Crystal & Symmetry & System & Theory & Result \\
\hline
Ti3Co3Ge2Si & P-6 & +1.5% shear strain between [11-20] and [1-100] & PBE & calculated band gap 0.0 eV \\
Zr$_{2}$CN & C2/m & - & PBE & density of states within about 0.2 eV of the Fermi level 0.262 states/eV per atom \\
layered perovskite Sr$_{2}$MoO$_{4}$ & - & under uniaxial strain of +1.2% in the [110] direction & PBEsol & mean transverse strain -0.397 % \\
Sc$_{5}$InN$_{6}$ (scandium indium nitride) & P$\bar{3}$m1 & - & PBE & mean electron mass 0.35 m_e \\